Simulation summary

r²SCAN+D3(BJ) run on TaYSe3S3 (space group Pm) finished: ρ = 5.676 g/cm^3, avg. NN distance rNN = 2.432 Å, a = 5.240 Å, b lattice parameter = 3.623 Å, cell parameter along the c axis = 9.379 Å, lattice parameter β (conventional cell) = 97.88 °
SCAN run on scandium aluminum oxide ScAl3O6 (space group Cm) finished: enthalpy of formation = -3.41 eV per atom
rigid-ion Morse (force field) run on TiZrSrBaO6 (space group Pmm2) (remark: doubtful) finished: average volume per atom = 13.5 Å³/atom
MACE-MPA-0 (machine-learned potential) run on KCO2(010) (space group Pbam), film 16.6 angstroms in thickness finished: E_surf = 1.13 J/m2
GGA-PBEsol run on ordered Si0.5Sn0.25Ge0.25 (space group Pmm2), Al_Si defect (next to 4 Sn), substitution level 1/12 finished: substitutional energy = 0.45 eV
GGA-PBE run on Mo3CrN4 (space group P-6m2) (remark: doubtful) finished: lowest ω_opt(Γ) (< 0 if imaginary) = 107.3 cm^-1
DFT-LDA run on TiMoCo (space group Ima2), (010) surface, 5.8 Å film finished: density of states N(E) averaged over approximately EF ± 0.2 eV = 1.541 states/eV per atom
DFT-LDA run on magnesium aluminum indium sulfide MgAlInS4 (space group Imma) (remark: doubtful: it includes the strain energy of another functional's geometry) finished: energy of mixing ΔE_mix (reference states: MgIn2S4 and MgAl2S4, both in space group Fd-3m) = 14.39 meV atom⁻¹
DFT-LDA run on kotulskite (PdTe) (space group P63/mmc), (11-20) surface, 8.4 Å film (remark: doubtful: it includes the strain energy of another functional's geometry) finished: E_surf = 0.78 J/m2
PBE+D3(BJ) run on InSbSeTe2 (space group R3m), nanosheet, 2 monolayers finished: energy of cleavage = 0.47 J/m2
rev-vdW-DF2 run on WSeTe (space group P3m1), v_Se⁰ defect (site 4 of 4), 36-atom cell, chemical potentials of the pure elements finished: defect formation enthalpy ΔHf = 3.35 eV
mBJ run on cadmium magnesium zinc oxide Cd2Mg3ZnO6 (space group P1) finished: CBM effective mass = 0.40 m_0
r²SCAN+rVV10 run on zirconium molybdenum carbide Zr3MoC4 (space group C2/m), (010)-oriented surface, film 4.9 angstroms in thickness finished: workfunction = 3.58 eV
revPBE run on NbScN2O (space group Cmmm) (remark: doubtful: it includes the strain energy of another functional's geometry) finished: enthalpy of formation = -1.70 eV per atom
PET-OMat-S+D3(BJ) (machine-learned potential) run on HgZn3Cd8S2Se10 (space group P1) finished: Voigt–Reuss–Hill shear modulus = 16.47 GPa, Hill-averaged Young's modulus = 44.80 GPa, maximum phonon frequency at Γ (simulation cell) = 282.5 cm^-1, energy of mixing ΔE_mix (reference states: Cd4Hg2SSe5 and Cd4Zn2SSe5, both in space group Cm) = -0.330 meV atom⁻¹, ν (Hill average) = 0.360, isotropic aggregate VP = 3.670 km/s
GGA-PBE run on intermetallic Y2Ni8GaAl (space group Cmmm), C_i⁰ defect, 36 atoms per supercell finished: density of states N(E) averaged over approximately EF ± 0.4 eV = 0.645 states/eV per atom